DFT results

When monoclinic Fe₂Co₅Ni₃ in C2/m, monoclinic is calculated with MACE-MPA-0 (machine-learned potential), the bulk modulus B_0 is 183 GPa.
We ran PET-MAD-S 1.6 (machine-learned potential) on trigonal CsLiHgF₆ in P3̄1m, trigonal and found that its Voigt–Reuss–Hill shear modulus is 5.82 GPa, its polycrystalline Young's modulus (Hill) is 15.65 GPa, its Γ-point frequency of the computational cell's topmost phonon branch is 454.2 1/cm, its energy difference ΔE with respect to the P312 ordered configuration is 159.6 meV/atom, its polycrystalline Poisson's ratio ν (Hill average) is 0.345 and its v_L (polycrystal) is 2.304 km/s.